W3Mo2F15 (R-3m) / r²SCAN+U / mass density 4.88 g/cm^3 / formation energy with respect to competing phases 10 meV/atom
RaPbBr4 (R-3m) / vdW-DF-cx / mass density 5.81 g/cm^3 / formation energy with respect to competing phases 48 meV/atom